Computed values

We ran harmonic transition-state theory on optB88-vdW//rev-vdW-DF2 on the reaction AlH2(iPr-amd)* → AlH(iPr-amd)* + H* on Al/Co-terminated CoAl(110) (iPr-amd: N,N'-diisopropylacetamidinate) (remark: the same calculation in rev-vdW-DF2 missed its lab check on barriers) and found that its log10 kb (s⁻¹ per site, unit coverages) at 300 °C is 12.5 and its base-10 logarithm of the reactive sticking coefficient at 300 °C is 0.0. We ran scalar-relativistic r2SCAN on an isolated pair of neutral Zr and In atoms (lowest electronic state found) and found that its HOMO energy at 0.3 Å is -4.71 eV, its HOMO energy at 0.35 Å is -4.42 eV, its HOMO energy at 0.4 Å is -4.06 eV, its HOMO energy at 0.45 Å is -3.74 eV, its HOMO energy at 0.5 Å is -4.13 eV and its HOMO energy at 0.6 Å is -3.44 eV. We ran LC-ωPBE-D3(BJ)/SMD//B3LYP-D4 on NH4⁺-assisted Si–O cleavage by aqueous HF2⁻ in the Si(OH)F2-OSi(OH)3 model of SiO2 (reactants plus 3 explicit H2O, preformed etchant complex conc. 1 M, associative mechanism) (remark: this method missed its lab check) and found that its maximum Gibbs energy rise from the reactants or any minimum to a later transition state at 25 °C is 39.4 kJ mol⁻¹ and its log10 of the Eyring rate constant per bond (s⁻¹) at 25 °C and 1 M preassociated etchant is 5.9. We ran RPBE//rev-vdW-DF2 on the reaction Ru(acac)2(CO)2(g) + 3 O2(g) → Ru(s) + 12 CO(g) + 7 H2(g) (acac: acetylacetonate) (remark: this method missed its lab check, putting depositions too far uphill) and found that its electronic energy change of the reaction, ΔE is 2.00 eV, its reaction free energy at 200 °C with each gas at 1 bar is -10.39 eV, its reaction free energy at 300 °C with each gas at 1 bar is -12.54 eV and its reaction free energy at 400 °C with each gas at 1 bar is -14.69 eV. When Cu on In's site in free-standing monolayer InSe is calculated with r2SCAN+rVV10 (remark: a lower bound, as the guest's own compounds aren't counted; not checked against measurements), the E_form of the neutral defect, In-rich, Cu reference: fcc bulk is 1.89 eV and the E_form of the neutral defect, Se-rich, Cu reference: fcc bulk is 0.69 eV. When the splitting in aqueous solution, by the F⁻ anion with the NH4⁺ cation, of the Si–N bond in the SiF3-NHSiH3 cluster used to model silicon nitride (reactants plus 3 explicit H2O, preformed etchant complex conc. 1 M, associative mechanism) is calculated with ωB97M-V/SMD//B3LYP-D4 (remark: this method missed its lab check), the electronic energy of the reactant complex relative to the isolated reactants is -35.2 kJ mol⁻¹, the electronic energy of the first saddle point (Si–F bond formation) measured from the separated reactants is -34.9 kJ mol⁻¹, the electronic energy of formation of the first intermediate (adduct) from the isolated reactants is -102.7 kJ mol⁻¹, the second-transition-state electronic energy ΔE measured from the isolated reactants (Si–O bond making) is -67.6 kJ mol⁻¹, the INT2 (adduct) electronic energy relative to infinitely separated reactants is -74.2 kJ mol⁻¹ and the electronic energy of the third transition state (hydrogen transfer) with respect to the separated reactants is -63.1 kJ mol⁻¹. When atomic Cl adsorbed on Si-terminated C54-TiSi2(111) precovered with 4.4 CH3CH(CH3)O per nm² (A = 1.36 nm²) is calculated with r2SCAN+rVV10//rev-vdW-DF2 (remark: the same calculation in rev-vdW-DF2 missed its lab check on clean surfaces; the surface itself rearranges; the layer has a lower arrangement that the search missed; the search may have missed a lower arrangement of the layer), the adsorbate binding energy (negative = attractive) is -3.28 eV and the adsorption energy difference from the bare surface (positive if weaker) is 0.04 eV. We ran RPBE on rescaled r2SCAN geometries on a free-standing 1.82 nm thick (110) film of cubic nickel monoaluminide [#221] (thickness: 9 atomic layers, adsorbate: N (ordered, top side only), coverage: 8.6 atoms/nm²) and found that its electronic density of states D(EF) per atom of the conducting material is 0.446 states/(eV atom). We ran DFT-r2SCAN on Te_O in monoclinic hafnium oxide [#14] (at the O site with 3 Hf neighbors (average distance 2.08 Å), spin moment 0 μB in the +2 charge state and 1 μB in the +1 charge state) (remark: it has rearranged away from the named sites; one charge is never the lowest (negative U); the host also self-traps holes; such values missed their lab check) and found that its spectral width of the emission at T = 0 K (h⁺ capture, initial q = +1) is 0.45 eV. We ran PBE0-D3(BJ)//ωB97X-D3(BJ) on the gas-phase reaction HfCp2Cl2 + HOSiH2OSiH2OH → Hf(OSiH2OSiH2OH)CpCl2 + CpH (second reactant: a molecular model of a pair of neighbouring silanols; surface modeled: silica) (remark: not checked against measurements; a proton relay through the neighboring OH wasn't searched, and can be far lower) and found that its singlet TS enthalpy relative to isolated reactants (T = 298 K) is 32.9 kJ mol⁻¹. We ran ωB97M-V/SMD//B3LYP-D4 on the reaction of the F⁻ anion with Ge(GeH3)(SiH3)(OH)–SiH3 (model compound for SiGe) that cleaves the Ge–Si linkage in water (with 3 extra water molecules treated explicitly, 1 mol L⁻¹ etchant, direct pathway involving no adduct) (remark: this method missed its lab check; no saddle was found, so a constrained structure stands in for it) and found that its ΔG(TS1) vs. separated reactants (Ge-F forms, Ge-Si breaks, 25 °C) is 140.4 kJ mol⁻¹. We ran RPBE at r2SCAN's lattice on a nearest-neighbor F_O–H_i pair in monoclinic HZO [#7] (polar orthorhombic phase, Hf and Zr in alternate (001) planes, charge 0, at a 3-fold site of O, C1 symmetry, local vibrational mode: the highest of 3) and found that its harmonic frequency calculated in the 96-atom host supercell with one k-point is 1559 cm⁻¹. We ran a mean-field microkinetic model on rev-vdW-DF2 (worse than guessing on published processes) on thermal ALD of Ir on Ir(111) from Ir(EtCp)(CO)2, then (CH3)2NNH2 (doses: 10 Pa for 2 s then 100 Pa for 10 s, with 5 s purges) (remark: this model missed its lab check; the precursor already loosens a ligand as it lands; the model has no sink for the precursor's carbon, so any that stays limits growth; by-products leave only because the model's crowding weakens their binding; self-limited growth, with solid C favoured; growth that counts as self-limited may still rise with the dose) and found that its net per-cycle Ir growth at 300 °C is 6.7 atoms/nm² and its net per-cycle Ir growth at 400 °C is 4.3 atoms/nm². We ran r2SCAN+rVV10 on the etch step (*C)SiH3 + H(g) → *C• + SiH4(g) (H• breaking the last Si-C back bond, from the Si side; once the site has reacted with 2 H2) on hydrogen-terminated 4H-SiC(0001) with one Si-H bond per top-layer Si atom (in-plane cell area of 0.98 nm²) (remark: this method missed its lab check on barriers; a lower path may exist; on the hexagonally stacked one of this polytype's two terraces; other bonds change too; semilocal DFT tends to lower or remove radicals' barriers) and found that its barrier height ΔE‡ above the adsorbed pre-reaction complex is 0.09 eV, its relative TS energy (separated reactants = 0) is 0.01 eV and its max(E_later − E_earlier) over all pairs of states on the reaction pathway, desorption included is 0.26 eV. When the reaction [C2H2N3]* + HfCl4 → Cl* + [C2H2N3]HfCl3 at a full inhibitor layer of 1,2,4-triazole (bound by triazole + OH* → C2H2N3* + H2O; 3.4 per nm²) on amorphous SiO2 film surface with an areal OH density of 4.1/nm² (supercell area of 1.45 nm²) is calculated with HSE06-D3(BJ)//r2SCAN+rVV10 (remark: not checked against measurements; one patch of a glass that a learned potential made; the slab has a lower form), the reaction energy to the adsorbed products, relative to the separated reactants is -0.79 eV and the ΔEr for non-interacting reactants going to non-interacting products is 0.21 eV. We ran PBEsol on r2SCAN geometries on an additional lithium atom in the amorphous Zn2SiO4 matrix (in charge state +1, EF = (E_VBM + E_CBM)/2, averaged over the most favourable site per cell) (remark: not checked against measurements; a learned potential made the glass) and found that its incorporation energy with respect to bulk Li is -2.83 eV and its solution energy relative to a free Li atom is -4.51 eV.